DFT results

We ran rev-vdW-DF2 on the band of the bend of OH bonded to Si (mixed with the Si-O stretch of OH bonded to Si; motion of the slab's own bonds; 2 modes per cell) at the reacting site before the step O-H* + MoCl5 → O-MoCl4* + HCl on hydroxylated (101) face of α-cristobalite SiO₂ with 4.9 OH nm⁻² present as single silanols (1.6 nm² supercell) (remark: such values missed their lab check in r2SCAN+rVV10) and found that its harmonic wavenumber (intensity-weighted mean) is 977 cm-1.